We ran r²SCAN on orthorhombic BeZnS₂ (#31) (remark: doubtful) and found that its hole effective mass m_h* harmonically averaged over directions is 0.734 m₀.
We ran BEEF-vdW on orthorhombic ordered Ba₀.₅Sr₀.₅O₂ (#65) and found that its hole effective mass m_h* harmonically averaged over directions is 2.935 m₀.
We ran r²SCAN on hexagonal LaLuO₃ (#187) and found that its hole effective mass m_h* harmonically averaged over directions is 1.811 m₀.
We ran PBEsol+D3 on orthorhombic ordered Mg₀.₅Cd₀.₅S₀.₂₅Se₀.₅Te₀.₂₅ (#38) and found that its hole effective mass m_h* harmonically averaged over directions is 0.343 m₀.
When monoclinic PSeCl (#11) is calculated with TASK, the hole effective mass m_h* harmonically averaged over directions is 0.990 m₀.
When trigonal Mg₄SnZnO₆ (#164) is calculated with vdW-DF3-opt2, the hole effective mass m_h* harmonically averaged over directions is 1.752 m₀.
We ran PBEsol on trigonal CsGeO₆I (#149) (remark: doubtful) and found that its hole effective mass m_h* harmonically averaged over directions is 2.909 m₀.
We ran PBEsol on CsAgH3 (I4/mmm) and found that its hole effective mass m_h* harmonically averaged over directions is 0.448 m₀, its arithmetic mean of the Voigt and Reuss shear moduli is 6.43 GPa, its isotropic Young's modulus in the Voigt–Reuss–Hill (VRH) scheme is 16.70 GPa, its elastic stiffness constant C11 is 28.06 GPa and its elastic stiffness constant C12 is -1.71 GPa.
When triclinic ordered AgAl₀.₅Ga₀.₅S₀.₅Se₁.₅ (#1) is calculated with r²SCAN-L, the hole effective mass m_h* harmonically averaged over directions is 0.488 m₀.
When monoclinic YLuTa₂O₈ (#5) is calculated with MS0, the hole effective mass m_h* harmonically averaged over directions is 1.779 m₀ and the ΔE_mix vs. C2/c YTaO₄ and C2/c LuTaO₄ is 1.299 meV per atom.
When triclinic Mg₆S₂Te₃Se (#1) is calculated with LDA (remark: doubtful), the hole effective mass m_h* harmonically averaged over directions is 0.666 m₀.
When tetragonal Ca₄AsSbO (#107) is calculated with r²SCAN+D3(BJ), the hole effective mass m_h* harmonically averaged over directions is 0.336 m₀.
When monoclinic RbKAuBi (#11) is calculated with r²SCAN+D4 (remark: doubtful), the hole effective mass m_h* harmonically averaged over directions is 1.669 m₀.
We ran PBEsol on cubic NaMgHgSb (#216) (remark: doubtful: the gap is so narrow that the bands may be inverted) and found that its hole effective mass m_h* harmonically averaged over directions is 0.116 m₀.
When rhombohedral LaTlS₂ (#160) is calculated with PBEsol, the hole effective mass m_h* harmonically averaged over directions is 0.426 m₀, the arithmetic mean of the Voigt and Reuss shear moduli is 17.42 GPa, the isotropic Young's modulus in the Voigt–Reuss–Hill (VRH) scheme is 45.91 GPa, the elastic stiffness constant C11 is 74.50 GPa and the elastic stiffness constant C12 is 33.30 GPa.
We ran TASK on trigonal ordered Mg₀.₅Hg₀.₅Se₀.₅Te₀.₅ (#156) and found that its hole effective mass m_h* harmonically averaged over directions is 0.264 m₀.
We ran LDA on trigonal TiSi₅C₆ (#156) and found that its hole effective mass m_h* harmonically averaged over directions is 0.827 m₀.
When triclinic ordered AgIn₀.₅Al₀.₅TeSe (#1) is calculated with LDA, the hole effective mass m_h* harmonically averaged over directions is 0.138 m₀.
When triclinic Po₃Se₂S₄ (#1) is calculated with optB86b-vdW, the hole effective mass m_h* harmonically averaged over directions is 0.277 m₀.
We ran HSE06 on monoclinic ordered Mg₀.₂₅Hg₀.₇₅S₀.₅Se₀.₂₅Te₀.₂₅ (#8) and found that its hole effective mass m_h* harmonically averaged over directions is 0.177 m₀ and its ΔE_mix vs. Cm Hg₄S₂SeTe and Cm Mg₄S₂SeTe is 12.40 meV per atom.
When monoclinic Lu₂Sc₂N₂O₃ (#8) is calculated with PBEsol, the hole effective mass m_h* harmonically averaged over directions is 2.522 m₀, the arithmetic mean of the Voigt and Reuss shear moduli is 70.37 GPa, the isotropic Young's modulus in the Voigt–Reuss–Hill (VRH) scheme is 181.1 GPa, the maximum zone-centre vibrational frequency of the computational cell is 732.1 1/cm, the ΔE_mix vs. C2/m Lu₄N₂O₃ and C2/m Sc₄N₂O₃ is 12.66 meV per atom and the VRH Poisson's ratio is 0.286.
We ran PBEsol on orthorhombic ordered AlP₀.₂₅As₀.₂₅Sb₀.₅ (#25) and found that its hole effective mass m_h* harmonically averaged over directions is 0.224 m₀, its arithmetic mean of the Voigt and Reuss shear moduli is 34.04 GPa, its isotropic Young's modulus in the Voigt–Reuss–Hill (VRH) scheme is 86.90 GPa, its VRH Poisson's ratio is 0.276 and its empirical Vickers hardness estimate is 5.140 GPa.
We ran PBEsol on InAl2PAs2 (I-4m2) and found that its hole effective mass m_h* harmonically averaged over directions is 0.202 m₀, its arithmetic mean of the Voigt and Reuss shear moduli is 35.75 GPa, its isotropic Young's modulus in the Voigt–Reuss–Hill (VRH) scheme is 91.82 GPa, its elastic stiffness constant C11 is 127.6 GPa and its elastic stiffness constant C12 is 32.33 GPa.
We ran MS-B86bl on cubic NbRuAs (#216) and found that its hole effective mass m_h* harmonically averaged over directions is 0.607 m₀.